Q: What does DFT-PBEsol give for SnC (P4₂/mnm, No. 136) (remark: doubtful)?
A: The total (electronic + ionic) dielectric constant is 13.

Task: estimate the DFT-PBEsol result for Li₂KRbTe₂ (P4mm, No. 99).
Answer: total (electronic + ionic) dielectric constant 9